First-principles data

With N12, we obtain for a (112̄0)-oriented MoVTaC₂ surface (R3m) (d_slab = 7.6 Å) a WF of 3.61 eV.
Calculations on the (110) surface of Hf4NO (P21/c) (9.3 Å film) with DFT-PBEsol yield a WF of 3.23 eV.
Calculations on a (010)-oriented Mo₂N₃ surface (Cm) (d_slab = 4.3 Å) with optB88-vdW yield a WF of 4.12 eV.
With AM05, we obtain for the (100) surface of SrMg2InSn (I4mm) (4.7 Å film) a WF of 2.89 eV.
Calculations on a (100)-oriented BiInAg surface (Immm) (d_slab = 4.2 Å) with DFT-HSE06 yield a WF of 4.55 eV.
Calculations on a film with its surfaces parallel to the (112̄0) planes of GaNi₂Y (with a thickness of about 12 Å, orientation given in the ordered crystal's own axes) with MVS yield a WF of 4.18 eV.
Calculations on a (110)-oriented CrMo₃Nb₄ surface (P4/mmm) (d_slab = 6.7 Å) with DFT-PBEsol yield a WF of 4.67 eV.
Calculations on the (010) surface of Ba6PtAs2 (C2/m) (6.9 Å film) with DFT-r2SCAN yield a WF of 2.18 eV.
With DFT-HSE06, we obtain for the (001) surface of TiNiP (Pnma) (6.9 Å film) (remark: doubtful: the cells may be in different spin or electronic states, so their differences needn't come from the stated change) a WF of 3.63 eV.
With DFT-HSE06, we obtain for a (001) film of Zn3In (about 8 Å thick) a WF of 4.33 eV.
With r2SCAN+SOC, we obtain for a (112̄0)-oriented Bi₂PtSe surface (R3̄m) (d_slab = 7.9 Å) a WF of 4.43 eV.
Calculations on a Sn atom occupying a Bi lattice site (Sn_Bi) in a sheet of Bi₂MgTe₄ (site fraction 1/8) with DFT-HSE06 (remark: doubtful) yield a WF of 5.32 eV.
Calculations on a (110)-oriented GaCoRuV surface (P4mm) (d_slab = 4.2 Å) with DFT-PBEsol yield a WF of 4.93 eV.
Calculations on a (110)-oriented NaCl-type plutonium monoarsenide surface (d_slab = 12.2 Å) with DFT-r2SCAN yield a WF of 3.20 eV.
Calculations on the (100) surface of La2Rh2Au (P4/mbm) (7.4 Å film) with HSEsol+SOC yield a WF of 2.56 eV.
Calculations on a (0001)-oriented Ir₃Ta surface (R3̄m) (d_slab = 4.5 Å) with DFT-HSE06 yield a WF of 4.82 eV.